With harmonic transition-state theory on optB88-vdW//rev-vdW-DF2, we obtain for the reaction Rh(C2H4)2(Cp)* → Rh(C2H4)(Cp)* + C2H4* on Rh(111) precovered with 12.7 H per nm² (1.57 nm² cell) (remark: the same calculation in rev-vdW-DF2 missed its lab check on clean surfaces' barriers; only an estimate, as no saddle converged; may be too fast, as any rise to the separated fragments isn't counted) a log10 of the forward rate coefficient in s⁻¹ at 200 °C of 3.0, a log10 of the forward rate coefficient in s⁻¹ at 300 °C of 5.1 and a log10 of the forward rate coefficient in s⁻¹ at 400 °C of 6.5.

With harmonic transition-state theory on rev-vdW-DF2, we obtain for the reaction MoBr4* → MoBr3* + Br* on Si-terminated tetragonal MoSi2(112) precovered with 6.5 CH3 per nm² (1.24 nm² cell) (remark: this method missed its lab check on clean surfaces' barriers; the surface itself rearranges; the layer rearranges into a higher form than its reference, and a lower one may exist; an adsorbed state may be short-lived; the layer has a lower arrangement that the search missed; may include a further rebuilding of the surface; may be too fast, as any rise to the separated fragments isn't counted) a log10 of the forward rate coefficient in s⁻¹ at 200 °C of 2.2, a log10 of the forward rate coefficient in s⁻¹ at 300 °C of 3.6 and a log10 of the forward rate coefficient in s⁻¹ at 400 °C of 4.5.